DFT results

- Ti$_{2}$In$_{2}$N in R-3m, temperature: 1600: PET-MAD, by classical dynamics mean linear thermal expansion coefficient from 300 to 1600 K by molecular dynamics with a universal interatomic potential 12.3 ppm/°C